Computed values

At the r2SCAN+D3(BJ) level, TiMoS3Se (space group P3m1) shows a unit-cell edge length a of 3.275 Å and a length of lattice vector c of 12.35 Å.
According to PBEsol, a Ti dopant on an Al site (TiAl) (next to 1 As and 3 P) in Al3P2As (space group C222, No. 21) (1/12 substitution) has a unit-cell edge length a of 5.551 Å, a lattice constant b of 16.64 Å, a length of lattice vector c of 5.557 Å, an average bond length at the dopant site (4 nearest neighbors) of 2.429 Å and a relative change in volume per atom of 0.660 %.
At the PBE+D3(BJ) level, BiSb3Te6 (space group Cm, No. 8) shows a unit-cell edge length a of 20.12 Å, a lattice constant b of 4.300 Å, a length of lattice vector c of 7.457 Å, a ρ of 6.950 g/cm^3, a mean nearest-neighbour (NN) spacing of 3.036 Å and a β (conventional cell) of 97.05 degrees.
At the PBEsol level, NiAs-type MoN (space group P63/mmc, No. 194) shows a unit-cell edge length a of 2.892 Å, a length of lattice vector c of 5.433 Å, a ρ of 9.283 g/cm^3, a mean nearest-neighbour (NN) spacing of 2.152 Å and a minimum distance between any two atoms of 2.152 Å. In experiments on MoN (hexagonal), the density is 9.2 g/cm³ (298 K).
At the PBE level, AuCu3Sn4 (space group P-3m1, No. 164) shows a unit-cell edge length a of 4.252 Å, a length of lattice vector c of 10.43 Å, a ρ of 8.774 g/cm^3, a mean nearest-neighbour (NN) spacing of 2.655 Å and a minimum distance between any two atoms of 2.512 Å.
At the PBEsol level, Al3PAsSb (space group Cm) shows a unit-cell edge length a of 13.52 Å, a lattice constant b of 4.080 Å and a length of lattice vector c of 5.761 Å.
At the PBE level, FeNiSi4 (space group R-3m, No. 166) shows a unit-cell edge length a of 3.809 Å and a length of lattice vector c of 18.74 Å.
At the PBE level, FePtNi (space group Imm2, No. 44) shows a unit-cell edge length a of 2.678 Å, a lattice constant b of 3.621 Å, a length of lattice vector c of 8.023 Å, a ρ of 13.22 g/cm^3, a mean nearest-neighbour (NN) spacing of 2.596 Å and a minimum distance between any two atoms of 2.578 Å.
At the r2SCAN level, a Bi dopant on a Mo site (BiMo) (site 2 of 3) in a sheet of TaMo3Se8 (1/9 substitution) shows a unit-cell edge length a of 3.431 Å, a lattice constant b of 11.82 Å, a height difference Δz between the highest and lowest atoms of 3.429 Å, an average bond length at the dopant site (6 nearest neighbors) of 2.804 Å and a relative variation of the area per atom of 3.238 %.
According to PBEsol, InAuSb2 (space group P3m1, No. 156) has a unit-cell edge length a of 4.278 Å and a length of lattice vector c of 7.818 Å.
According to PBE+D3(BJ), Sn substituting for Bi (site 3 of 3) in BiTe (space group P-3m1) (1 in 18) has a unit-cell edge length a of 4.403 Å, a length of lattice vector c of 23.85 Å, an average bond length at the dopant site (3 nearest neighbors) of 2.992 Å and a relative change in volume per atom of -0.461 %.
According to PBEsol, CsCuCl2Br (space group Cmcm, No. 63) has a unit-cell edge length a of 7.229 Å, a lattice constant b of 12.42 Å, a length of lattice vector c of 6.004 Å, a ρ of 4.278 g/cm^3, a mean nearest-neighbour (NN) spacing of 2.665 Å and a minimum distance between any two atoms of 2.382 Å.